| Crystal | System | Theory | Result |
|---|---|---|---|
| abstraction reaction HfI₄ + SiCl₃ → HfI₃ + SiCl₃I in the gas phase | - | ωB97X-D3(BJ) | Hf–I bond distance (reacting bond, first reactant) 2.64 Å; Mayer bond order (MBO) of the reactive Hf–I bond in the first reactant 1.26; q_Hirshfeld(Hf) in the first reactant 0.39 e |
| saddle point for the gas-phase HfFI₃ + HF → HfF₂I₂ + HI protonolysis reaction | reaction path with 2S+1 = 1 | ωB97X-D3(BJ) | bond-breaking Hf···I distance 2.97 Å; Mayer bond order of the breaking Hf–I bond 0.51; bond-breaking H···F distance 1.27 Å; Mayer bond order of the breaking H–F bond 0.30; r_Hf–F (forming bond) 2.07 Å; Mayer bond order of the developing hafnium–fluorine bond 0.61 |